When Al₂CoGa (#63) is calculated with r2SCAN+rVV10, the ΔEf is -0.23 eV atom⁻¹.